Simulation summary

When the reaction Hf(NMe2)4 → Hf(NMe2)3* + NMe2* (Hf(NMe2)4 = tetrakis(dimethylamido)hafnium) at a full inhibitor layer of benzotriazole (bound by benzotriazole → C6H5N3*; 1.9 per nm²) on clean Ru(0001) (10 Pa gas pressure, 1.57 nm² cell) is calculated with transition-state theory on r²SCAN+rVV10 (remark: not checked against measurements; an unconfirmed saddle; with estimated vibrations), the log10 of the first-order pre-exponential factor for reaction of the adsorbed species in s⁻¹ at 250 °C is 13.1 and the log10 of the surface reaction rate constant relative to the adsorbed state, k in s⁻¹, T = 250 °C is 6.8.
We ran transition-state theory on r²SCAN+rVV10 on the reaction SnCl4 → SnCl3* + Cl* on a-HfO₂ with an OH site density of 6.7 sites/nm² (10 Pa gas pressure, 1.19 nm² cell) (remark: this method missed its lab check on sticking probabilities; one patch of a glass that a learned potential made) and found that its log10 of the first-order pre-exponential factor for reaction of the adsorbed species in s⁻¹ at 250 °C is 12.3 and its log10 of the surface reaction rate constant relative to the adsorbed state, k in s⁻¹, T = 250 °C is 3.9.
We ran transition-state theory on r²SCAN+rVV10 on the reaction N-[C2H6ClSi]* + HfCl4 → N-HfCl3* + [C2H6ClSi]Cl at a full inhibitor layer of dichlorodimethylsilane (bound by SiMe2Cl2 + H* → SiC2H6Cl* + HCl; 2.6 per nm²), less one molecule per cell, on amorphous Si₃N₄ surface with 4.3 NH₂ nm⁻² and 4.3 NH nm⁻² (10 Pa gas pressure, 1.16 nm² cell) (remark: not checked against measurements; an unconfirmed saddle; its edge-sharing tetrahedra may be unusually reactive; one patch of a glass that a learned potential made; the slab has a lower form; with estimated vibrations) and found that its log10 of the first-order pre-exponential factor for reaction of the adsorbed species in s⁻¹ at 250 °C is 13.1 and its log10 of the surface reaction rate constant relative to the adsorbed state, k in s⁻¹, T = 250 °C is -20.9.
We ran transition-state theory on r²SCAN+rVV10 on the reaction [C2H3O2]* + Mo(cht)(CO)3 → [C2H3O2]Mo(cht)(CO)2* + CO (Mo(cht)(CO)3 = tricarbonyl(cycloheptatriene)molybdenum) at a full inhibitor layer of acetic acid (bound by AcOH → C2H3O2* + ½ H2; 5.6 per nm²) on clean TiN(100) (10 Pa gas pressure, 1.78 nm² cell) (remark: not checked against measurements; from a constrained structure, not a true saddle; with estimated vibrations) and found that its log10 of the first-order pre-exponential factor for reaction of the adsorbed species in s⁻¹ at 250 °C is 10.8 and its log10 of the surface reaction rate constant relative to the adsorbed state, k in s⁻¹, T = 250 °C is -31.2.
We ran transition-state theory on r²SCAN+rVV10 on the reaction aniline → C6H6N* + H* (by C-H scission) on bare W(110) (1.13 nm² cell, gas at 10 Pa) (remark: this method missed its lab check on sticking probabilities; with estimated vibrations) and found that its log10 of the first-order pre-exponential factor for reaction of the adsorbed species in s⁻¹ at 250 °C is 13.5 and its log10 of the surface reaction rate constant relative to the adsorbed state, k in s⁻¹, T = 250 °C is 5.8.
We ran transition-state theory on r²SCAN+rVV10 on the reaction MoCl5 → MoCl5* (between the inhibitors) at a full inhibitor layer of bis(dimethylamino)dimethylsilane (bound by SiMe2(NMe2)2 + H* → SiC4H12N* + C2H7N; 1.8 per nm²) on a-Al₂O₃ with an OH site density of 7.2 sites/nm² (10 Pa gas pressure, 1.11 nm² cell) (remark: not checked against measurements; from a constrained structure, not a true saddle; one patch of a glass that a learned potential made; the slab has a lower form; the top may be a constrained point on the way into the layer; with estimated vibrations) and found that its log10 of the first-order pre-exponential factor for reaction of the adsorbed species in s⁻¹ at 400 °C is 12.2 and its log10 of the surface reaction rate constant relative to the adsorbed state, k in s⁻¹, T = 400 °C is 10.7.
When the reaction aniline → NHPh* + H* (by N-H scission, opening one of the surface's Si-O bonds) on F-terminated amorphous SiO₂ (4.1 F nm⁻²) (10 Pa gas pressure, 1.45 nm² cell) is calculated with transition-state theory on r²SCAN+rVV10 (remark: this method missed its lab check on sticking probabilities; one patch of a glass that a learned potential made; the slab has a lower form; with estimated vibrations), the log10 of the first-order pre-exponential factor for reaction of the adsorbed species in s⁻¹ at 250 °C is 11.7 and the log10 of the surface reaction rate constant relative to the adsorbed state, k in s⁻¹, T = 250 °C is -1.4.
When the reaction Mo(CO)6 → Mo(CO)5* + CO* at a full inhibitor layer of trimethylamine (bound by NMe3 → C3H8N* + ½ H2; 3.3 per nm²) on clean Mo(110) (10 Pa gas pressure, 1.54 nm² cell) is calculated with transition-state theory on r²SCAN+rVV10 (remark: not checked against measurements; from a constrained structure, not a true saddle; the rate leaves out the wait in a deeper state, so may be far too fast; the top may be a constrained point on the way into the layer; with estimated vibrations), the log10 of the first-order pre-exponential factor for reaction of the adsorbed species in s⁻¹ at 250 °C is 10.8, the log10 of the surface reaction rate constant relative to the adsorbed state, k in s⁻¹, T = 250 °C is 12.2, the log10(k_−1/s⁻¹) for the reverse step at 250 °C is -6.5 and the base-10 logarithm of the reactive sticking coefficient, 250 °C is -0.5.
When the reaction RuO4 → RuO4* (between the inhibitors) at a full inhibitor layer of 1-hexyne (bound by BuCCH → C6H9* + ½ H2; 6.1 per nm²) on bare Cu(111) (1.48 nm² cell, gas at 10 Pa) is calculated with transition-state theory on r²SCAN+rVV10 (remark: not checked against measurements; each molecule is taken to wait as the bound ion; from a constrained structure, not a true saddle; the adsorbed precursor is ionized, so this holds only at about one per cell; the inhibitors move aside, over an unknown barrier; the top may be a constrained point on the way into the layer; with estimated vibrations), the log10 of the first-order pre-exponential factor for reaction of the adsorbed species in s⁻¹ at 250 °C is 12.1 and the log10 of the surface reaction rate constant relative to the adsorbed state, k in s⁻¹, T = 250 °C is 1.5.